DFT results

ferroelectric orthorhombic hafnia, V_O-V_O associate, charge -1, spin 1/2, on the O site with 4 Hf at a mean 2.18 Å and the O site with 4 Hf at a mean 2.18 Å, about C1 symmetry, nucleus: Hf with 6 O at 2.03 to 2.20 Å, 3.32 Å from the atom with the most spin; HSE06 (remark: hardly checked against measurements for such a metal; this charge is never the stable one; the electron may be partly the host's own; the orbital term is left out, and may be large; the isotropic part lacks core polarization); isotropic component of the ¹⁷⁷Hf hyperfine tensor 17.6 MHz; ¹⁷⁷Hf anisotropic hyperfine parameter b (A∥ = a + 2b) 1.99 MHz
HfZrO4 [Pc], C on O's site next to a vacancy of O, polar orthorhombic phase, Hf and Zr in alternate (001) planes, charge +1, spin 1/2, on the O site with 2 Hf and 2 Zr at a mean 2.19 Å and the O site with 2 Hf and 2 Zr at a mean 2.19 Å, about C1 symmetry, nucleus: Hf with 7 O at 2.03 to 2.26 Å, 4.45 Å from the atom with the most spin; DD-PBE0 on HSE06 geometries (remark: this charge is never the stable one; the isotropic part lacks core polarization); isotropic component of the ¹⁷⁷Hf hyperfine tensor 17.4 MHz; ¹⁷⁷Hf anisotropic hyperfine parameter b (A∥ = a + 2b) 1.42 MHz
hafnium orthosilicate [I41/amd, tetragonal], B_Si, charge 0, spin 1/2, about Cs symmetry, nucleus: Hf with 8 O at 2.11 to 2.33 Å, 3.94 Å from the atom with the most spin; r2SCAN on HSE06 geometries (remark: the isotropic part lacks core polarization); isotropic component of the ¹⁷⁷Hf hyperfine tensor -3.42 MHz; ¹⁷⁷Hf anisotropic hyperfine parameter b (A∥ = a + 2b) 0.20 MHz